First-principles data

According to PET-OMat-S+D3(BJ) (machine-learned potential), BiGaCl6 [R-3] has an arithmetic mean of the Voigt and Reuss shear moduli of 18.12 GPa, a Hill-averaged Young's modulus of 45.41 GPa, an elastic stiffness c11 of 52.22 GPa, an elastic stiffness c12 of 12.90 GPa, an elastic stiffness c13 of 22.65 GPa and an elastic stiffness c33 of 57.04 GPa.
At the HLE16 level, SrTiIrGa intermetallic [F-43m, #216] shows a calculated band gap of 0.31 eV.